CaCd$_{2}$La (Fm$\bar{3}$m) by WC -> density of states within about 0.4 eV of the Fermi level 0.724 states/eV per atom
Mo$_{3}$NbS$_{2}$Se$_{6}$ (P3m1) by HSE06 -> density of states within about 0.4 eV of the Fermi level 0.170 states/eV per atom
C$_{2}$HfTaV (R3m) by HSE12 -> density of states within about 0.4 eV of the Fermi level 0.331 states/eV per atom
RhTaZr$_{2}$ (P4/mmm) by PBEsol -> density of states within about 0.4 eV of the Fermi level 0.907 states/eV per atom
MgSc$_{5}$SnZr (Amm2) by LDA -> density of states within about 0.4 eV of the Fermi level 1.328 states/eV per atom, energy of mixing from MgZr6Sn and MgSc6Sn in the P-6m2 structure 12.84 meV/atom
Al$_{3}$O$_{2}$Sc$_{9}$ (P$\bar{3}$m1) by HISS -> density of states within about 0.4 eV of the Fermi level 0.730 states/eV per atom
Sc7CBr12 (R3), Se substituting for Br (site 3 of 4), 1 in 24 by r2SCAN -> density of states within about 0.4 eV of the Fermi level 0.406 states/eV per atom
Hf$_{3}$S$_{10}$TaV (P3m1), neutral interstitial hafnium, 45-site supercell by LDA -> density of states within about 0.4 eV of the Fermi level 0.438 states/eV per atom, spin polarisation near the Fermi level 29.30 %, largest spin moment on one atom 1.218 μB
NbS$_{3}$SeW (P3m1), neutral sulfur vacancy (site 1 of 6), 48-site supercell by LDA -> density of states within about 0.4 eV of the Fermi level 0.410 states/eV per atom
CoGa$_{2}$ (P2$_{1}$/m) by optB88-vdW -> density of states within about 0.4 eV of the Fermi level 0.423 states/eV per atom
AgCuGa4 (P4/mmm) by PBEsol -> density of states within about 0.4 eV of the Fermi level 0.307 states/eV per atom
GeIrPt (F$\bar{4}$3m), neutral interstitial platinum, 24-site supercell by LDA -> density of states within about 0.4 eV of the Fermi level 0.337 states/eV per atom
CaMgLa2 (P4/mmm), Zr substituting for Ca, 1 in 8 by r2SCAN -> density of states within about 0.4 eV of the Fermi level 1.183 states/eV per atom
AlBaPd$_{2}$ (R$\bar{3}$m), zinc substituting for aluminum, substituted fraction x = 1/8 by AM05 -> density of states within about 0.4 eV of the Fermi level 0.452 states/eV per atom
PtSr$_{3}$ (P312), potassium substituting for strontium, substituted fraction x = 1/18 by HSE06 -> density of states within about 0.4 eV of the Fermi level 0.463 states/eV per atom
Co$_{3}$Fe$_{2}$Pd$_{2}$ (C2/m) by PBEsol -> density of states within about 0.4 eV of the Fermi level 1.049 states/eV per atom, spin polarisation near the Fermi level -56.94 %, shear modulus (Hill average) 76.34 GPa, Young's modulus (Hill average) 204.4 GPa, highest zone-centre vibration of the computed cell 254.8 cm⁻¹, largest spin moment on one atom 2.716 μB